When a Ga atom (bonded to 4 O; 3.58 Å from the defect) at interstitial H (charge +1; as a hydroxyl; nearest metals Ga at 2.5 Å, Zn at 2.7 Å, In at 2.9 Å, Ga at 3.0 Å and In at 3.0 Å) in a-InGaZnO4 at a low density of 5.24 g/cm³ is calculated with DFT (r2SCAN) (remark: such values missed their lab check; a learned potential made the glass), the gallium-71 quadrupolar coupling C_Q is 11.8 MHz and the η (EFG) is 0.41.